First-principles data

Formula, Symmetry, System, Functional, Remark, Result
reaction HI* → H* + I* on Mo(110) precovered with 2.3 acac per nm², -, "1.75 nm² cell, acac: acetylacetonate", harmonic transition-state theory on r²SCAN+rVV10//rev-vdW-DF2, the same calculation in rev-vdW-DF2 missed its lab check on clean surfaces' barriers; the layer has a lower arrangement that the search missed; any barrier to entering the layer is left out; the saddle is mainly another motion than the bond's breaking, "log10 of the reaction probability per collision from the gas (300 °C, if the layer doesn't block it) -0.8"
O-site F dopant in amorphous InGaZnO (In/Ga/Zn = 5/1/3), -, "O site, original bond lengths 1.99 Å (Zn), 2.05 Å (In), 2.09 Å (In)", HSE06 (relaxed in HSE06), a learned potential made the glass; not checked against measurements; one site in one model, "Fermi level, counted upwards from the conduction band minimum, at which the ion takes two electrons and parts into a neutral O vacancy and a distant ion (charge +1) 0.46 eV"
"rearranged amorphous Si3N4 with NH2 and NH, then modified by adding 3.4 HF per nm²", -, "recoil ejection of Si from the surface, kick along the outward normal to the Si atom and not to its ligands, which has 3 Si-N and 1 Si-F bonds to the surface or its ligands and lies 2.02 Å below the highest atom, 1.16 nm² cell at 0 K, one trajectory after a recoil of 19.0 eV, the departing fragment being the kicked atoms with any ligands that hung on them, less any that have broken away", r²SCAN molecular dynamics, a learned potential made the glass, force pulling the departing fragment back (at 11.15 fs) 4.58 eV/Å; force pulling the departing fragment back (at 23.89 fs) 1.99 eV/Å; force pulling the departing fragment back (at 38 fs) 1.95 eV/Å; force pulling the departing fragment back (at 54.08 fs) 1.34 eV/Å; force pulling the departing fragment back (at 72.73 fs) 0.60 eV/Å; force pulling the departing fragment back (at 91.89 fs) 0.70 eV/Å
CH3CHCHC adsorbed on the Ir (100) facet, -, -, optB88-vdW//rev-vdW-DF2, the same calculation in rev-vdW-DF2 missed its lab check, formation energy (against CH4(g) and H2(g)) 2.62 eV
"In-Ga-Zn oxide (amorphous, 3:1:2 metal atomic ratio)", -, "O atom (bonded to 2 In, 1 Ga and 1 Zn; 3.72 Å from the defect) at interstitial H (charge +1; as a hydroxyl; nearest metals Zn at 2.4 Å, In at 2.5 Å, Zn at 2.7 Å, In at 2.8 Å and Ga at 2.8 Å)", LAK on r²SCAN geometries, such values missed their lab check; a learned potential made the glass, quadrupole coupling C_Q of ¹⁷O 4.21 MHz
amorphous In-Ga-Zn oxide (In:Ga:Zn = 3:2:1), -, "O atom (bonded to 2 In and 1 Ga at 1.82 to 2.10 Å), defect-free, quenched sample 8", LAK on r²SCAN geometries, such values missed their lab check; a learned potential made the glass, quadrupole coupling C_Q of ¹⁷O 3.87 MHz
molybdenum disilicide, I4/mmm, "vacancy-mediated migration of cadmium, Si-site substitutional–vacancy pair, vacancy also on the Si site", r2SCAN, -, Bader charge of Cd (at the transition state) 0.00 e; magnetic moment of Cd (at the transition state) 0 μB; relaxation volume (at the transition state) 8.1 Å³; shortest Cd-Si distance (at the transition state) 2.62 Å; shortest Cd-Mo distance (at the transition state) 2.70 Å
aluminum nitride, -, "nitrogen-site selenium (Se(N)), charge 0, spin 1/2, about Cs symmetry, nucleus: Al with 4 N at 1.88 to 1.92 Å, 3.27 Å from the atom with the most spin", r²SCAN on HSE06 geometries, -, quadrupole coupling eQVzz/h of ²⁷Al -2.59 MHz; net spin on the atom (in its Voronoi cell) 0.012 electrons
solid Nb2(OiPr)8(OMe)2, -, "molecular crystal, space group P-1, 1 formula unit per primitive cell, hypothetical packing copied from the Ta analogue", r²SCAN-D4//rev-vdW-DF2, "the same calculation in rev-vdW-DF2 missed its lab check on differences between like compounds; melting and decomposition are ignored; this method overstates metal-organics' vapor pressures, on average over tenfold; a very soft mode may overstate the entropy and pressure", log10 of the vapor pressure in Pa (25 °C) -1.9; log10 of the vapor pressure in Pa (75 °C) 1.3; log10 of the vapor pressure in Pa (125 °C) 3.6; log10 of the vapor pressure in Pa (175 °C) 5.5; sublimation temperature at a vapor pressure of 1 Torr 364 K
AlI3 adsorbed at 17.5 F nm⁻² precoverage on the Al-terminated γ-TiAl(110) surface, -, lateral cell area: 1.37 nm², rev-vdW-DF2, "the surface itself rearranges; the layer rearranges into a higher form than its reference, and a lower one may exist; it may split as it lands; the layer has a lower arrangement that the search missed; the search may have missed a lower arrangement of the layer; may include a further rebuilding of the surface", shortest bond from adsorbate I to surface Al 2.73 Å; longest Al-I bond length within the adsorbate 2.71 Å
the aqueous cleavage of the Ge-O bond of Ge(GeH3)3-OH (a cluster model of germanium) by F⁻, -, "3 further explicit waters, etchant at 1 mol/L, associative path", ωB97M-V/C-PCM//B3LYP-D4, "this method missed its lab check; rough, as its top isn't a saddle", "log10 of the Eyring rate per bond in s⁻¹ (25 °C, 1 mol/L of etchant) -0.3"
TaCl4–Cl bond-breaking step TaCl5* → TaCl4* + Cl* on Si-terminated TaSi2(10-12) with 6.5 CH3 nm⁻² preadsorbed, -, lateral cell area: 1.53 nm², harmonic transition-state theory on RPBE//rev-vdW-DF2, "the surface itself rearranges; the layer rearranges into a higher form than its reference, and a lower one may exist; getting through the layer probably has a higher barrier; no saddle, and the path may rise further; may be too fast, as any rise to the separated fragments isn't counted; the reactant is unbound in this method, so this means little", log10 of the forward rate constant in s⁻¹ (200 °C) -19.3; log10 of the forward rate constant in s⁻¹ (300 °C) -14.2; log10 of the forward rate constant in s⁻¹ (400 °C) -10.6
amorphous Ga-Zn oxide (Ga:Zn = 2:1), -, "Ga atom (bonded to 4 O; to 5 O without the defect; 1.76 Å from the defect) at an O vacancy (charge 0; the missing O was bonded to 2 Ga and 1 Zn; nearest metals Ga at 1.4 Å, Zn at 1.7 Å, Ga at 1.8 Å, Zn at 3.3 Å and Ga at 3.5 Å)", LAK on r²SCAN geometries, such values missed their lab check; a learned potential made the glass, quadrupole coupling C_Q of ⁷¹Ga -8.5 MHz
HfC, Fm-3m, "Mn migration by the vacancy mechanism, on Hf's site, paired with a vacancy of Hf", PBEsol on r²SCAN geometries, not checked against measurements, solute-vacancy binding energy (positive if they attract) 1.14 eV
"Br adsorbed on clean W(110), coverage 3.5 nm⁻²", -, "reaction HBr(g) → Br(surface) + 1/2 H2(g), A = 0.85 nm² per surface cell", RPBE//r²SCAN+rVV10, r2SCAN+rVV10 missed its lab check, mean reaction energy (from zero up to this coverage) -1.66 eV
gas-phase proton-transfer reaction Ta(CH3O)2Br3 + CH3OH → Ta(CH3O)3Br2 + HBr, -, -, ωB97M-V//ωB97X-D3(BJ), -, Eckart tunneling factor at the highest transition state (100 °C) 1; Eckart tunneling factor at the highest transition state (200 °C) 1; Eckart tunneling factor at the highest transition state (300 °C) 1; Eckart tunneling factor at the highest transition state (400 °C) 1